Simulation summary

calcium indium selenide (CaInSe) (space group P4/nmm, #129) | r2SCAN+rVV10 | density ρ 4.88 g/cm3 | E_hull (compound itself excluded from the hull) 254 meV/atom | atomization energy per atom 3.83 eV atom⁻¹ | D(E_F) 0.23 per eV per atom
gadolinium cobalt nickel boride (Gd3Co7Ni2B6) (space group Cmmm, #65) | r²SCAN | density ρ 9.01 g/cm3 | E_hull (compound itself excluded from the hull) 34 meV/atom | atomization energy per atom 5.48 eV atom⁻¹ | D(E_F) 0.20 per eV per atom